Simulation summary

[MACE-MPA-0 (machine-learned potential)] Ba3Cu2AgO6 (space group C2/m): energy of formation = -1.7 eV per atom
[HISS] Y2ZrAs3 (space group I4/mmm): calculated band gap = 0.0 eV
[r2SCAN meta-GGA] WP2 (space group Cmc21), (100)-plane biaxial strain: +1%: density of states within about 0.2 eV of the Fermi level = 0.162 states/eV per atom, energy relative to the unstrained cell = 3.946 meV/atom, mean in-plane stress, positive in tension = 4.247 GPa
[PBE0] Cu2ZnSiSSe3 (space group Cm), (001)-plane biaxial strain: +0.8%: lowest optical phonon at the zone centre (negative if imaginary) = 68.80 cm⁻¹